We ran r²SCAN on the (010) surface of CrB-type NbB [Cmcm] (remark: on (010), nearest to Nb) and found that its DFT-r2SCAN reaction barrier for NH₃ dissociation from the adsorbed molecular precursor is 0.50 eV, its r2SCAN TS energy for NH₃ dissociation relative to the gas-phase molecule and clean surface is -0.66 eV and its NH₃ dissociated-state energy with the fragments next to each other (r2SCAN meta-GGA) is -2.63 eV.
We ran r2SCAN+rVV10 on Ba4Be3SiO6N2 [Pmna] and found that its compression modulus is 110 GPa.
When zinc indium telluride (ZnIn₂Te₄) [I-4, No. 82] is calculated with r2SCAN+rVV10, the total magnetic moment per atom is 0.00 μB/atom.
We ran r²SCAN on Mg14CdPb [P-3m1] and found that its modulus of rigidity is 17 GPa and its modulus of elasticity in tension is 46 GPa.
We ran r2SCAN+rVV10 on Al₃Li₂NaSb₂Te₂Br₂ [P-4m2, No. 115] and found that its total magnetic moment per atom is 0.00 μB/atom.
We ran r²SCAN on calcium platinum germanide (Ca₃Pt₄Ge₁₃) [Pm-3n, No. 223] and found that its mass per unit volume is 8.16 g/cm3, its E_hull (compound itself excluded from the hull) is 124 meV atom⁻¹, its cohesive energy per atom is 4.37 eV per atom and its total DOS at the Fermi energy is 0.28 per eV per atom.
When cerium thorium oxide (CeThO₄) [Pmmn, No. 59] is calculated with r²SCAN, the mass per unit volume is 8.60 g/cm3, the E_hull (compound itself excluded from the hull) is 7 meV atom⁻¹ and the cohesive energy per atom is 7.49 eV per atom.
We ran r²SCAN on the (010) surface of Mg22SnTe24 [Amm2] and found that its E_surf is 0.40 J m-2.